{"formula": "BaInVF₆", "sg": "P3m1", "case": "Vac_F⁰ (site 1 of 2), 27-site supercell", "xc": "r²SCAN+D3(BJ)", "cell spin magnetic moment [Bohr magnetons]": 7, "maximum site-projected spin moment [Bohr magnetons]": 2.107}
{"formula": "Ca2SnO4", "sg": "Pbam", "case": "Cd substituting for Sn, 1 in 4", "xc": "r2SCAN", "cell spin magnetic moment [Bohr magnetons]": 2, "maximum site-projected spin moment [Bohr magnetons]": 0.294}
{"formula": "Cd₂Zn₃O₅", "sg": "R3̄m", "case": "Mn_Zn (site 1 of 2), 1 of 12 replaced", "xc": "revPBE0", "cell spin magnetic moment [Bohr magnetons]": 5, "maximum site-projected spin moment [Bohr magnetons]": 4.474}
{"formula": "ZnTiF₆", "sg": "Fm3̄m", "case": "Tiᵢ⁰, 32-site supercell", "xc": "r2SCAN", "cell spin magnetic moment [Bohr magnetons]": 4, "maximum site-projected spin moment [Bohr magnetons]": 1.690}
{"formula": "Ba₂In₂O₅", "sg": "Pmm2", "case": "V_In⁰ (4-fold site), 36-site supercell", "xc": "PBEsol", "remark": "doubtful: the moment doesn't fit the electron count, so bands are partly filled on this k-mesh", "cell spin magnetic moment [Bohr magnetons]": 2.556, "maximum site-projected spin moment [Bohr magnetons]": 0.365}
{"formula": "SnGe₂Si₅", "sg": "P4̄2m", "case": "Bi_Sn, 1 of 4 replaced", "xc": "mBEEF", "remark": "doubtful", "cell spin magnetic moment [Bohr magnetons]": 0.399, "maximum site-projected spin moment [Bohr magnetons]": 0.008}
{"formula": "Hg₂ZnSe₃", "sg": "P3m1", "case": "V_Hg⁰ (site 1 of 2), 24-site supercell", "xc": "LDA", "remark": "doubtful", "cell spin magnetic moment [Bohr magnetons]": 0.093}
{"formula": "glaserite-type K₃YbV₂O₈", "case": "Vac_K⁰ (20-fold site), 28-site supercell", "xc": "LDA+U", "remark": "doubtful: the moment doesn't fit the electron count, so bands are partly filled on this k-mesh", "cell spin magnetic moment [Bohr magnetons]": 0.668, "maximum site-projected spin moment [Bohr magnetons]": 0.824}
{"formula": "Ba₂H₃I", "sg": "P3̄m1", "case": "V_I⁰, 24-site supercell", "xc": "WC", "cell spin magnetic moment [Bohr magnetons]": 1, "maximum site-projected spin moment [Bohr magnetons]": 0.011}
{"formula": "LaScTl₂Se₄", "sg": "P2/m", "case": "Zn_Tl (site 2 of 2), 1 of 8 replaced", "xc": "PBEsol", "cell spin magnetic moment [Bohr magnetons]": 1, "maximum site-projected spin moment [Bohr magnetons]": 0.212}
{"formula": "NaSnF₂Cl", "sg": "P2₁/m", "case": "V_Cl⁰, 30-site supercell", "xc": "r²SCAN+D3(BJ)-ATM", "cell spin magnetic moment [Bohr magnetons]": 1, "maximum site-projected spin moment [Bohr magnetons]": 0.105}
{"formula": "In₅AlP₅Sb", "sg": "P3m1", "case": "Ge_P (site 2 of 5), 1 of 15 replaced", "xc": "PBEsol", "remark": "doubtful: the moment doesn't fit the electron count, so bands are partly filled on this k-mesh", "cell spin magnetic moment [Bohr magnetons]": 0.526, "maximum site-projected spin moment [Bohr magnetons]": 0.041}
{"formula": "InGaAl₅P₇", "sg": "R3m", "case": "V_P⁰ (site 4 of 7), 42-site supercell", "xc": "PBEsol", "remark": "doubtful: the moment doesn't fit the electron count, so bands are partly filled on this k-mesh", "cell spin magnetic moment [Bohr magnetons]": 0.875, "maximum site-projected spin moment [Bohr magnetons]": 0.079}
{"formula": "Mn₂CoAl", "sg": "F4̄3m", "case": "W_Co, 1 of 8 replaced", "xc": "r2SCAN", "remark": "doubtful", "cell spin magnetic moment [Bohr magnetons]": 61, "maximum site-projected spin moment [Bohr magnetons]": 3.660}
{"formula": "trirutile Ta₂VO₆", "case": "Si_O (site 1 of 2), 1 of 24 replaced", "xc": "r2SCAN", "remark": "not the ground state", "cell spin magnetic moment [Bohr magnetons]": 10, "maximum site-projected spin moment [Bohr magnetons]": 2.239}
{"formula": "Zn₄SSe₃", "sg": "P4̄m2", "case": "As_Se (site 2 of 2), 1 of 12 replaced", "xc": "HSE06", "remark": "doubtful", "cell spin magnetic moment [Bohr magnetons]": 1}
{"formula": "Cd₅ZnS₆", "sg": "Pm", "case": "V_Cd⁰ (site 4 of 5), 24-site supercell", "xc": "r2SCAN", "remark": "doubtful: the moment doesn't fit the electron count, so bands are partly filled on this k-mesh", "cell spin magnetic moment [Bohr magnetons]": 1.623, "maximum site-projected spin moment [Bohr magnetons]": 0.299}
{"formula": "anti-K2NiF4-type K₄OBr₂", "case": "S_Br, 1 of 10 replaced", "xc": "PBEsol", "cell spin magnetic moment [Bohr magnetons]": 1, "maximum site-projected spin moment [Bohr magnetons]": 0.198}
{"formula": "ZnInAlTe₄", "sg": "I4̄", "case": "Zr_In, 1 of 5 replaced", "xc": "LDA", "cell spin magnetic moment [Bohr magnetons]": 0.926, "maximum site-projected spin moment [Bohr magnetons]": 0.654}
{"formula": "Be2ZnSe3", "sg": "Cc", "case": "As substituting for Se (site 1 of 3), 1 in 18", "xc": "PBEsol", "remark": "doubtful", "cell spin magnetic moment [Bohr magnetons]": 0.446, "maximum site-projected spin moment [Bohr magnetons]": 0.091}
{"formula": "2H-WS₂", "sg": "P6₃/mmc", "case": "Cd_W, 1 of 8 replaced", "xc": "rVV10", "remark": "doubtful: the moment doesn't fit the electron count, so bands are partly filled on this k-mesh", "cell spin magnetic moment [Bohr magnetons]": 0.810, "maximum site-projected spin moment [Bohr magnetons]": 0.092}
{"formula": "AlBNP", "sg": "P3m1", "case": "Si_B, 1 of 9 replaced", "xc": "LDA", "remark": "doubtful", "cell spin magnetic moment [Bohr magnetons]": 0.001, "maximum site-projected spin moment [Bohr magnetons]": 0.000}
{"formula": "Ni₆V₆O₁₉Cl₂", "sg": "P1", "case": "long dopant–dopant distance", "xc": "r²SCAN+rVV10", "cell spin magnetic moment [Bohr magnetons]": 14, "maximum site-projected spin moment [Bohr magnetons]": 1.675}
{"formula": "Ga₄TeSeS₂", "case": "Sb_Se in a sheet, 1 of 4 replaced", "xc": "PBEsol", "cell spin magnetic moment [Bohr magnetons]": 1, "maximum site-projected spin moment [Bohr magnetons]": 0.173}